1. Na3GeTaSi3O12 (space group Ia-3), element: Si: an NMR calculation (GIPAW in r2SCAN-L) maximum span Ω of the ²⁹Si magnetic shielding tensor 47 ppm